With PBEsol, we obtain for the S adatom on the (111) surface of Pt [Fm3̄m, #225] (step adsorption of S on unreconstructed Pt(557), A steps ({100} microfacets), 13.6 Å wide terraces, 1 S per 8.3 Å of step, binding to 2 Pt in the edge row and 2 at the bottom of the step) (remark: not checked against measurements; on a coarse k-mesh; may be a saddle) an energy relative to the most stable step site of 0.15 eV.
Calculations on a pair of neutral Be and Al atoms in vacuum (lowest electronic state found, classical scattering, repulsive part of the potential, vs. center-of-mass energy) with scalar-relativistic Hartree-Fock (remark: not checked against measurements) yield an elastic momentum-transfer cross section Qm at 100 eV of 1.56 Å², an elastic momentum-transfer cross section Qm at 300 eV of 0.737 Å², an elastic momentum-transfer cross section Qm at 1000 eV of 0.268 Å² and an elastic momentum-transfer cross section Qm at 3000 eV of 0.0834 Å².
Calculations on an isolated Ir adatom on Rh(111) under 1.5% biaxial tensile strain with PBEsol (remark: functionals disagree on its spin) yield a shortest interatomic distance to Rh at the top of the lowest hopping barrier of 2.36 Å, an adatom height at the transition state of the easiest hop, relative to the clean surface's outermost atom of 1.79 Å, a Bader charge at the transition state for the most favourable hop of -0.13 e and a magnitude of the Hirshfeld atomic spin population N↑ − N↓ of the adatom at the easiest hop's saddle point of 0.52 μ_B.
Calculations on S interstitial migration in zinc-blende SiGe (an ordered alloy, path: the lowest for long-range travel, charge 0) with PBEsol (remark: a rival form or path lies close; not checked against measurements) yield a lowest eigenvalue of the saddle-point elastic dipole tensor relative to the orientation-averaged ground state (positive for lattice expansion) of -7.9 eV, an intermediate principal component of the activation elastic dipole, saddle point minus orientation-averaged ground state (positive if it expands the crystal) of -2.2 eV and a largest principal value of the saddle-point elastic dipole tensor relative to the orientationally averaged ground-state dipole tensor (positive for lattice expansion) of 10.1 eV.
Calculations on the reaction C3H7Cl2Si* + H2 → C3H8Cl2Si + H* at a full inhibitor layer of trichloro(propyl)silane (bound by Si(nPr)Cl3 + H* → SiC3H7Cl2* + HCl; 2.7 per nm²) on amorphous Al₂O₃ film surface with an areal OH density of 7.2/nm² (A = 1.11 nm², P = 10 Pa) with transition-state theory on rev-vdW-DF2//r2SCAN+rVV10 (remark: r2SCAN+rVV10 missed its lab check on layers' densities and losses; a higher saddle may lie on the way; one patch of a glass that a learned potential made; other bonds change too; the loss may only thin the layer; the slab has a lower form) yield a log10 of net reaction events per site per second at 150 °C, disregarding competing reactions of -21.7, a log10 of net reaction events per site per second at 250 °C, disregarding competing reactions of -17.1, a log10 of net reaction events per site per second at 350 °C, disregarding competing reactions of -14.0 and a log10 of net reaction events per site per second at 450 °C, disregarding competing reactions of -11.7.
With r2SCAN, we obtain for one N atom replacing one O atom in a-InGaZnO₄ at a reduced density of 4.75 g/cm³ (charge -1, as a nitride ion, with N bonded to Ga at 1.86 Å, Zn at 1.92 Å, In at 2.16 Å, In at 2.18 Å) (remark: a learned potential made the glass) a highest harmonic vibrational frequency of the defect atoms (host fixed) of 715 1/cm and a net Bader charge of that nitrogen atom of -1.56 e.
With r2SCAN, we obtain for the Σ33 (714)[11-2] symmetric tilt grain boundary in bcc Mo (remark: this method missed its lab check) a specific grain boundary energy of 2.231 J/m² and an interfacial excess volume per unit area of 0.30 Å.
Calculations on a F–vacancy defect pair (F_{O}–V_{Ga}) in beta-Ga₂O₃ (charge -1, spin 1/2, on the Ga site with 4 O at a mean 1.84 Å and the O site with 3 Ga at a mean 1.91 Å, about Cs symmetry, nucleus: O with 4 Ga at 1.88 to 2.10 Å, 2.73 Å from the atom with the most spin, mean of 2 alike) with HSE06 yield a ¹⁷O A_iso of -4.58 MHz, an anisotropic ¹⁷O hyperfine coupling constant b (A∥ = a + 2b) of -4.73 MHz, a ¹⁷O quadrupolar coupling constant CQ of -2.28 MHz, an EFG asymmetry parameter η of 0.40, a spin density integrated over the atom's Voronoi cell of 0.024 electrons and a l = 0 projected spin population in the atom's PAW sphere of 0.001 electrons.
Calculations on an H atom (neighbours In at 1.91 Å (which has 5 O), In at 1.98 Å (5 O), In at 2.38 Å (5 O); nearest O at 2.73 and 2.79 Å) at an O vacancy holding one H (charge +1; as H on metal; the missing O was bonded to 3 In; nearest metals In at 2.0 Å, In at 2.1 Å, In at 2.2 Å, In at 3.2 Å and Ga at 3.6 Å) in amorphous multicomponent oxide with In, Ga and Zn cations in a mole ratio of 3:1:1 with HSE06 on r2SCAN geometries (remark: such values missed their lab check, which had only other elements; a learned potential made the glass) yield a ²H quadrupole coupling C_Q (eQV_zz/h) of 0.046 MHz and an EFG asymmetry parameter η of 0.70.
With a collision-limit estimate on ωB97M(2)//PBE0-D3(BJ), we obtain for the gas-phase reaction BiMeCl2 → BiCl2 + Me (remark: not checked against measurements) a common logarithm of an upper bound on the high-pressure-limit rate constant in s⁻¹ at 200 °C of -5.9, a common logarithm of an upper bound on the high-pressure-limit rate constant in s⁻¹ at 300 °C of -1.8 and a common logarithm of an upper bound on the high-pressure-limit rate constant in s⁻¹ at 400 °C of 1.1.
With r2SCAN-D4//ωB97X-D3(BJ), we obtain for the gas-phase dissociative ionization e⁻ + AsH2(OiPr) → AsH(OiPr) + H⁺ + 2 e⁻ (remark: not checked against measurements) a thermochemical threshold at 0 K of 16.44 eV.
Calculations on Hf2 Ni1 [I4/mcm, #140] (r2SCAN-optimized geometry) with PBEsol yield a vF (Fermi-surface average) of 2.03 ×10⁵ m/s.